Simulation summary

Ta2CoSi2 in C2/m, single iron impurity atom / DFT (r2SCAN) / ΔH_sol(Fe on Co site) -0.29 eV / ΔH_sol(Fe on Co site) at saturation 0.16 eV / change in supercell volume on replacing one cobalt atom with iron 0.6 Å³